{"compound": "HfZrO4", "space_group": "Cmmm", "system": "Ag on Zr's site", "method": "r²SCAN with HSE06 band edges", "zero phonon line (hole capture at charge -3) [eV]": 2.69, "relaxation energy (hole capture at charge -3) [eV]": 0.79, "mean phonon energy (hole capture at charge -3) [meV]": 71, "lower bound on the Huang Rhys factor (hole capture at charge -3)": 11.1, "classical barrier to nonradiative capture (hole capture at charge -3) [eV]": 1.14, "emission width at 300 K (hole capture at charge -3) [eV]": 0.60}
{"compound": "InAl3As4", "space_group": "P-43m", "system": "K on Al's site, an ordered alloy", "method": "r²SCAN with HSE06 band edges + a polaron self-interaction correction", "zero phonon line (electron capture at charge -1) [eV]": 0.92, "relaxation energy (electron capture at charge -1) [eV]": 0.20, "mean phonon energy (electron capture at charge -1) [meV]": 34, "lower bound on the Huang Rhys factor (electron capture at charge -1)": 5.9, "classical barrier to nonradiative capture (electron capture at charge -1) [eV]": 0.63, "emission width at 300 K (electron capture at charge -1) [eV]": 0.26}
{"compound": "YAG (Al₅O₁₂Y₃)", "space_group": "Ia-3d", "system": "Li_Al, at the 24d position, 4 × O at ⟨d⟩ = 1.77 Å", "method": "DD-RSH-CAM", "zero phonon line (electron capture at charge -1) [eV]": 5.07, "relaxation energy (electron capture at charge -1) [eV]": 1.55, "mean phonon energy (electron capture at charge -1) [meV]": 63, "lower bound on the Huang Rhys factor (electron capture at charge -1)": 24.8, "classical barrier to nonradiative capture (electron capture at charge -1) [eV]": 2.00, "emission peak if radiative (electron capture at charge -1) [eV]": 3.52}
{"compound": "S₃SeZn₄", "space_group": "P-43m", "system": "Sn_Zn, chemically ordered alloy", "method": "DFT-HSE06", "remark": "a charge may not be stable", "zero phonon line (hole capture at charge 0) [eV]": 1.55, "relaxation energy (hole capture at charge 0) [eV]": 0.63, "mean phonon energy (hole capture at charge 0) [meV]": 28, "lower bound on the Huang Rhys factor (hole capture at charge 0)": 22.8, "classical barrier to nonradiative capture (hole capture at charge 0) [eV]": 0.33, "emission peak if radiative (hole capture at charge 0) [eV]": 0.92}
{"compound": "HfO₄Si", "space_group": "I4₁/amd", "system": "Re_Hf", "method": "DFT-HSE06", "zero phonon line (electron capture at charge +1) [eV]": 4.13, "relaxation energy (electron capture at charge +1) [eV]": 1.80, "mean phonon energy (electron capture at charge +1) [meV]": 69, "lower bound on the Huang Rhys factor (electron capture at charge +1)": 26.2, "classical barrier to nonradiative capture (electron capture at charge +1) [eV]": 0.75, "emission peak if radiative (electron capture at charge +1) [eV]": 2.32}
{"compound": "Al4Sb3As", "space_group": "P-43m", "system": "Pb on Al's site, an ordered alloy", "method": "r²SCAN+rVV10 with HSE06 band edges", "remark": "this method missed its lab check on levels", "zero phonon line (hole capture at charge 0) [eV]": 1.00, "relaxation energy (hole capture at charge 0) [eV]": 0.14, "mean phonon energy (hole capture at charge 0) [meV]": 24, "lower bound on the Huang Rhys factor (hole capture at charge 0)": 5.9, "classical barrier to nonradiative capture (hole capture at charge 0) [eV]": 1.32, "emission width at 300 K (hole capture at charge 0) [eV]": 0.21}